crystal & symmetry & system & theory & calculated VBM–CBM gap [eV] \\
\hline
orthorhombic Y₂PdGe & Amm2 & - & HSE06 hybrid DFT & 0.00 \\
monoclinic MgHgS₂ & Cm & (010) face, 3.8 Å slab & HISS & 3.50 \\
Sc2Ta3C4 & C2/m & (001) surface, 20.6 Å film & HSE12 & 0.00 \\
tetragonal BaAg₂Bi₂ & P4/nmm & (100) face, 7.4 Å slab & HSE12s & 0.00 \\